A Cl atom (in Cl4Mo; bonded to Mo, and to 2 Ag of the surface) of the adsorbed product of the step MoCl5 → MoCl4* + Cl* on bare Ag(111) slab (coverage 0.87 per nm²) was studied in r²SCAN+rVV10 (remark: may be in another magnetic state; the product may have lower forms), where its interatomic distance between bonded Cl and Mo atoms equals 2.48 Å, its closest Cl–Ag contact distance to the surface equals 2.78 Å, its longest Cl–Ag bond length to the surface equals 2.81 Å and its vertical distance above the highest heavy atom of the adsorbate-free surface equals 2.3 Å. Within r²SCAN+rVV10, a Cl atom (bonded to Mo, and to 2 Zn of the surface) of intact adsorbed MoO2Cl2 on fluorinated wurtzite ZnO(10-10), with 11.9 F per nm² (coverage 0.75 per nm²) (remark: the surface is metastable, as it has a lower form; partly dissociated, with a bond stretched by over 18%; at best metastable, as a reacted form is lower; a bond of the surface opens) is found to have an interatomic distance between bonded Cl and Mo atoms of 2.85 Å, a closest Cl–Zn contact distance to the surface of 2.36 Å, a longest Cl–Zn bond length to the surface of 2.55 Å and a vertical distance above the highest heavy atom of the adsorbate-free surface of -0.3 Å.